crystal; space group; theory; remark; highest zone-center phonon [cm-1]
GeTiS₂Se₂; P3m1; r2SCAN+rVV10; without LO-TO splitting; 376